{"compound": "NiTe", "space_group": "R3m, rhombohedral", "method": "r²SCAN", "interband ε2 (3 eV)": 9.4, "interband ε2 (5 eV)": 7.5}
{"compound": "Sc4Pt2Ag3", "space_group": "P-3m1, trigonal", "method": "r²SCAN", "interband ε2 (3 eV)": 7.2, "interband ε2 (5 eV)": 9.0}
{"compound": "Rh2AuSi", "space_group": "P4/mmm, tetragonal", "method": "r²SCAN", "interband ε2 (3 eV)": 10, "interband ε2 (5 eV)": 7.1}
{"compound": "MoPd4Pt4", "space_group": "I4/mmm, tetragonal", "method": "r²SCAN", "interband ε2 (0.5 eV)": 109, "interband ε2 (0.75 eV)": 88, "interband ε2 (1 eV)": 67, "interband ε2 (1.25 eV)": 70, "interband ε2 (1.5 eV)": 51, "interband ε2 (2 eV)": 40}
{"compound": "CoNi3", "space_group": "Pmm2, orthorhombic", "method": "r²SCAN", "interband ε2 (0.5 eV)": 60, "interband ε2 (0.75 eV)": 39, "interband ε2 (1 eV)": 32, "interband ε2 (1.25 eV)": 37, "interband ε2 (1.5 eV)": 35, "interband ε2 (2 eV)": 26}
{"compound": "CoPd4Au", "space_group": "Pmmm, orthorhombic", "method": "r²SCAN", "interband ε2 (0.5 eV)": 72, "interband ε2 (0.75 eV)": 56, "interband ε2 (1 eV)": 46, "interband ε2 (1.25 eV)": 41, "interband ε2 (1.5 eV)": 33, "interband ε2 (2 eV)": 20}
{"compound": "Cu5AgAu6", "space_group": "Immm, orthorhombic", "method": "r²SCAN", "interband ε2 (0.5 eV)": 22, "interband ε2 (0.75 eV)": 13, "interband ε2 (1 eV)": 7.4, "interband ε2 (1.25 eV)": 3.6, "interband ε2 (1.5 eV)": 2.1, "interband ε2 (2 eV)": 6.2}
{"compound": "HfTaPd6", "space_group": "P63/mmc, hexagonal", "method": "r²SCAN", "interband ε2 (3 eV)": 25, "interband ε2 (5 eV)": 10}
{"compound": "YPt6Al", "space_group": "P4/mmm, tetragonal", "method": "r²SCAN", "interband ε2 (0.5 eV)": 23, "interband ε2 (0.75 eV)": 31, "interband ε2 (1 eV)": 34, "interband ε2 (1.25 eV)": 35, "interband ε2 (1.5 eV)": 29, "interband ε2 (2 eV)": 26}
{"compound": "La2YScBi4", "space_group": "P2/m, monoclinic", "method": "r²SCAN+rVV10", "interband ε2 (0.5 eV)": 2.3, "interband ε2 (0.75 eV)": 5.0, "interband ε2 (1 eV)": 16, "interband ε2 (1.25 eV)": 16, "interband ε2 (1.5 eV)": 14, "interband ε2 (2 eV)": 13}
{"compound": "Mg3Ga3Al", "space_group": "C2/m, monoclinic", "method": "r²SCAN", "interband ε2 (3 eV)": 17, "interband ε2 (5 eV)": 3.0}
{"compound": "SrScIn", "space_group": "P63/mmc, hexagonal", "method": "r²SCAN", "interband ε2 (0.5 eV)": 22, "interband ε2 (0.75 eV)": 36, "interband ε2 (1 eV)": 37, "interband ε2 (1.25 eV)": 41, "interband ε2 (1.5 eV)": 25, "interband ε2 (2 eV)": 14}
{"compound": "La6SiP2Se3", "space_group": "C2/m", "method": "r²SCAN+rVV10", "interband ε2 (0.5 eV)": 1.7, "interband ε2 (0.75 eV)": 1.3, "interband ε2 (1 eV)": 2.1, "interband ε2 (1.25 eV)": 4.4, "interband ε2 (1.5 eV)": 4.9, "interband ε2 (2 eV)": 3.6}
{"compound": "Y3IrAg", "space_group": "Fmmm", "method": "r²SCAN", "interband ε2 (0.5 eV)": 76, "interband ε2 (0.75 eV)": 41, "interband ε2 (1 eV)": 32, "interband ε2 (1.25 eV)": 29, "interband ε2 (1.5 eV)": 25, "interband ε2 (2 eV)": 15}
{"compound": "ScCoPdAl", "space_group": "F-43m, cubic", "method": "r²SCAN", "interband ε2 (0.5 eV)": 15, "interband ε2 (0.75 eV)": 25, "interband ε2 (1 eV)": 35, "interband ε2 (1.25 eV)": 31, "interband ε2 (1.5 eV)": 23, "interband ε2 (2 eV)": 14}
{"compound": "Au5In2Ge", "space_group": "P1, triclinic", "method": "r²SCAN", "interband ε2 (0.5 eV)": 165, "interband ε2 (0.75 eV)": 104, "interband ε2 (1 eV)": 67, "interband ε2 (1.25 eV)": 52, "interband ε2 (1.5 eV)": 37, "interband ε2 (2 eV)": 19}
{"compound": "Zr3Rh2PtAl3", "space_group": "P-62m", "method": "r²SCAN", "interband ε2 (3 eV)": 16, "interband ε2 (5 eV)": 10}
{"compound": "SrCaAuSi3", "space_group": "Fmmm", "method": "r²SCAN", "interband ε2 (3 eV)": 13, "interband ε2 (5 eV)": 6.9}
{"compound": "CeMgRuRh", "space_group": "Pmmm, orthorhombic", "method": "r²SCAN", "interband ε2 (0.5 eV)": 17, "interband ε2 (0.75 eV)": 35, "interband ε2 (1 eV)": 38, "interband ε2 (1.25 eV)": 31, "interband ε2 (1.5 eV)": 25, "interband ε2 (2 eV)": 25}
{"compound": "TiZnSn", "space_group": "Cmmm, orthorhombic", "method": "r²SCAN", "interband ε2 (3 eV)": 14, "interband ε2 (5 eV)": 15}
{"compound": "Y4CO3", "space_group": "P2/c, monoclinic", "method": "r²SCAN", "interband ε2 (3 eV)": 2.8, "interband ε2 (5 eV)": 2.2}
{"compound": "Ta2WTe6", "space_group": "C2/m, monoclinic", "method": "r²SCAN+rVV10", "interband ε2 (0.5 eV)": 29, "interband ε2 (0.75 eV)": 19, "interband ε2 (1 eV)": 11, "interband ε2 (1.25 eV)": 7.6, "interband ε2 (1.5 eV)": 7.0, "interband ε2 (2 eV)": 11}
{"compound": "FeRhPd6", "space_group": "P4/mmm", "method": "r²SCAN", "interband ε2 (3 eV)": 12, "interband ε2 (5 eV)": 5.1}
{"compound": "Ti5Ru6Ga", "space_group": "Immm, orthorhombic", "method": "r²SCAN", "interband ε2 (0.5 eV)": 29, "interband ε2 (0.75 eV)": 18, "interband ε2 (1 eV)": 7.8, "interband ε2 (1.25 eV)": 11, "interband ε2 (1.5 eV)": 28, "interband ε2 (2 eV)": 32}
{"compound": "AgAl3", "space_group": "P2/c, monoclinic", "method": "r²SCAN", "interband ε2 (3 eV)": 14, "interband ε2 (5 eV)": 2.5}
{"compound": "Ca2Rh3PdSn4", "space_group": "P-4m2, tetragonal", "method": "r²SCAN", "interband ε2 (0.5 eV)": 108, "interband ε2 (0.75 eV)": 55, "interband ε2 (1 eV)": 33, "interband ε2 (1.25 eV)": 23, "interband ε2 (1.5 eV)": 14, "interband ε2 (2 eV)": 9.5}
{"compound": "La2SnBi6", "space_group": "C2/m, monoclinic", "method": "r²SCAN+rVV10", "interband ε2 (0.5 eV)": 69, "interband ε2 (0.75 eV)": 55, "interband ε2 (1 eV)": 54, "interband ε2 (1.25 eV)": 41, "interband ε2 (1.5 eV)": 37, "interband ε2 (2 eV)": 25}
{"compound": "WNi9Ga2", "space_group": "P4/mmm, tetragonal", "method": "r²SCAN", "interband ε2 (3 eV)": 18, "interband ε2 (5 eV)": 7.4}
{"compound": "Nb2PtZn", "space_group": "Pmmm, orthorhombic", "method": "r²SCAN", "interband ε2 (0.5 eV)": 81, "interband ε2 (0.75 eV)": 52, "interband ε2 (1 eV)": 31, "interband ε2 (1.25 eV)": 27, "interband ε2 (1.5 eV)": 25, "interband ε2 (2 eV)": 22}
{"compound": "TcRh6Sn", "space_group": "P4/mmm, tetragonal", "method": "r²SCAN", "interband ε2 (0.5 eV)": 82, "interband ε2 (0.75 eV)": 77, "interband ε2 (1 eV)": 80, "interband ε2 (1.25 eV)": 72, "interband ε2 (1.5 eV)": 70, "interband ε2 (2 eV)": 43}
{"compound": "Mg2TiRh4Sn", "space_group": "P4/mmm, tetragonal", "method": "r²SCAN", "interband ε2 (3 eV)": 18, "interband ε2 (5 eV)": 8.8}
{"compound": "SrIr2PdGa4", "space_group": "R-3m, rhombohedral", "method": "r²SCAN", "interband ε2 (3 eV)": 8.9, "interband ε2 (5 eV)": 5.2}